Formula & Symmetry & Case & Theory & Remark & Result \\
\hline
a-HfO$_{2}$ with an OH site density of 6.7 sites/nm² & - & HfCl4 adsorbed on a full inhibitor layer of (dimethylamino)trimethylsilane (bound by SiMe3(NMe2) + H* → SiC3H9* + C2H7N; 2.5 per nm²), 1.19 nm² cell & transition-state theory on rev-vdW-DF2//r2SCAN+rVV10 & not checked against measurements; one patch of a glass that a learned potential made; with estimated vibrations & activation energy of non-dissociative desorption at 250 °C (Arrhenius) 0.79 eV; lg(k$_{des}$/s⁻¹), molecular desorption, T = 150 °C 9.5; lg(k$_{des}$/s⁻¹), molecular desorption, T = 250 °C 11.3; lg(k$_{des}$/s⁻¹), molecular desorption, T = 350 °C 12.5 \\
reaction Cu(acac)2* → Cu(acac)* + acac* on Al-terminated θ-CuAl2(001) precovered with 5.5 CH3 per nm² & - & 1.83 nm² cell, acac: acetylacetonate & r2SCAN+rVV10//rev-vdW-DF2 & the same calculation in rev-vdW-DF2 missed its lab check on clean surfaces' barriers; the saddle has no imaginary mode on a rigid slab; the surface itself rearranges; the layer rearranges into a higher form than its reference, and a lower one may exist & transition-state energy relative to the gas-phase reactant -3.24 eV \\
gas-phase reaction Al(CH3CH(CH3)O)(CH3)2 + Si(NH2)(OSiH3)3 → Al(CH3)2(NH2) + Si(OSiH3)3(OCH(CH3)2) & - & second reactant: a molecular model of an amino group on oxide; surface modeled: silicon oxynitride & ωB97X-D3(BJ) & - & ΔS$_{rxn}$ at 298 K and 1 bar -31.5 J/(mol K); ΣZPE(products) − ΣZPE(reactants) 1.4 kJ mol⁻¹ \\
Ta & #229 & freestanding 0.7 nm thick membrane with (110) surface orientation, made, 3 atomic layers, 300 K, current along [001] & PBEsol on rescaled r2SCAN geometries & not checked against measurements & G$_{ball}$/W 17.1 G₀/nm; conductance per unit cross-section in the ballistic limit 1.91 ×10¹⁵ S/m²; per-area ballistic conductance ratio (G/A)/(G/A)_bulk 1.03; bulk-normalized conductivity (CRTA, same τ as bulk) 0.984 \\
a-Si$_{3}$N$_{4}$ surface bearing 4.3 NH$_{2}$ groups and 4.3 NH groups per nm² & - & reaction AlH3(NMe3) → AlH3* + NMe3 (AlH3(NMe3) = trihydrido(trimethylamine)aluminium), 1.16 nm² cell, gas at 10 Pa & transition-state theory on r2SCAN+rVV10 & this method missed its lab check on sticking probabilities; its edge-sharing tetrahedra may be unusually reactive; one patch of a glass that a learned potential made; the saddle may be that of another motion; the slab has a lower form & log10(net TOF / s⁻¹) at 150 °C, without competing reactions 4.4; log10(net TOF / s⁻¹) at 250 °C, without competing reactions 4.4; log10(net TOF / s⁻¹) at 350 °C, without competing reactions 4.3; log10(net TOF / s⁻¹) at 450 °C, without competing reactions 4.1 \\
a-InGaZnO$_{4}$ (cooling rate 3 K/ps) & - & Ga atom (bonded to 4 O; 3.85 Å from the defect) at an O vacancy (charge +2; the missing O was bonded to 1 In, 1 Ga and 2 Zn; nearest metals Zn at 2.1 Å, In at 2.2 Å, Zn at 2.3 Å, Ga at 2.6 Å and Ga at 3.6 Å) & r2SCAN meta-GGA & not checked against measurements; a learned potential made the glass; includes a lasting rearrangement of the glass; without the cell's charged background, about 0.2 eV higher per unit of positive charge; with the core hole its sign may differ & Ga 1s BE shift (initial state only) vs. mean Ga BE of the defect-free film -0.40 eV; initial-state chemical shift of the Ga 1s XPS binding energy from the same atom's defect-free value 0.11 eV \\
free-standing 1T-ZrS$_{2}$ monolayer with N at the S site & - & - & rev-vdW-DF2 & depends on the cell's size; one charge is never the lowest in HSE06 (negative U); such values missed their lab check & (0/+) charge transition level above the VBM -0.56 eV; (0/+) charge transition level below the CBM 1.70 eV; Fermi-level position of the +1/0 charge-state transition, with the vacuum level as zero -7.16 eV \\
the gas-phase reaction Ta(NtBu)(NMe2)3 + H2 → Ta(NtBu)H(NMe2)2 + HNMe2 & - & - & PBE0-D3(BJ) & - & magnitude of the imaginary vibrational frequency at the first-order saddle point 1088 cm-1; breaking H-H bond length in the transition state 0.980 Å; length of the Ta-N bond being cleaved at the first-order saddle point 2.135 Å; d$_{TS}$(N-H), forming bond 1.378 Å; d$_{TS}$(Ta-H), forming bond 2.053 Å \\
gaseous WSF4⁺ & - & doublet, cation of: tetrafluorosulfidotungsten & ωB97X-D3(BJ) & - & charge on the W atom from Hirshfeld population analysis (HPA) 1.06 e; charge on the S atom from Hirshfeld population analysis (HPA) 0.26 e; lowest F Hirshfeld atomic charge -0.09 e; Hirshfeld charge of the most positive fluorine atom -0.07 e; spin population (Hirshfeld) of the tungsten atom 0.02; spin population (Hirshfeld) of the sulfur atom 0.89 \\
the gas-phase reaction Ru(EtCp)2 + NH3 → Ru(EtCp)(NH2) + EtCpH & - & - & transition-state theory on CCSD(T)//PBE0-D3(BJ) & not checked against measurements; the saddle lies below the separated products; the barrier from the reactants' complex may be much higher & base-10 logarithm of the per-molecule reaction rate in s⁻¹ at 200 °C and p(co-reactant) = 100 Pa -23.8; base-10 logarithm of the per-molecule reaction rate in s⁻¹ at 300 °C and p(co-reactant) = 100 Pa -18.6; base-10 logarithm of the per-molecule reaction rate in s⁻¹ at 400 °C and p(co-reactant) = 100 Pa -15.4 \\
clean molybdenum (110) surface & - & reaction PhCOOH → C7H5O2* + H* (by C-H scission; PhCOOH = benzoic acid), 1.12 nm² cell, gas at 10 Pa & transition-state theory on rev-vdW-DF2//r2SCAN+rVV10 & this method missed its lab check on sticking probabilities; with estimated vibrations & log10(k/s⁻¹) from the adsorbed state at 250 °C 5.0 \\
Al on W's site in free-standing monolayer 2H-WS2 & - & - & r2SCAN+rVV10 & not checked against measurements & formation energy in the neutral charge state with chemical potentials from fcc Al and bcc W 3.00 eV \\